DFT results

[ωB97M-V//r²SCAN+rVV10] amorphous HfO2 with 6.7 OH per nm², reaction Hf(NEtMe)4 → HfC12H32N4(H)* (in which the surface's O-H bond parts, with what it took from the surface in brackets; Hf(NEtMe)4 = tetrakis(ethylmethylamido)hafnium) at a full inhibitor layer of bis(dimethylamino)dimethylsilane (bound by SiMe2(NMe2)2 + H* → SiC4H12N* + C2H7N; 1.7 per nm²), less one molecule per cell,, 1.19 nm² cell (remark: not checked against measurements; a product has no bond to the surface, and might desorb; one patch of a glass that a learned potential made): reaction energy before product desorption, relative to the separated reactants = -1.64 eV
[PBE0-D3(BJ)//ωB97X-D3(BJ)] gaseous HfO2, name: hafnium dioxide: adiabatic IP = 8.93 eV
[BEEF-vdW on rescaled rev-vdW-DF2 geometries] I in place of one Co atom 3.8 Å below the Si-terminated CoSi2(111) surface (remark: the same calculation in rev-vdW-DF2 missed its lab check on pure metals; the thin clean slab is slightly more stable with its upper planes slid): substitution energy with I referenced to HI(g) − ½ H2(g) and Co to ferromagnetic bulk Co = 4.87 eV
[ωB97M-V//ωB97X-D3(BJ)] gas-phase electron–GeCl3(OSiH3) collision process yielding the GeCl2(OSiH3)⁺ fragment ion, a neutral Cl atom and 2 free electrons (remark: not checked against measurements): minimum energy thermochemically required for the reaction at 0 K = 11.97 eV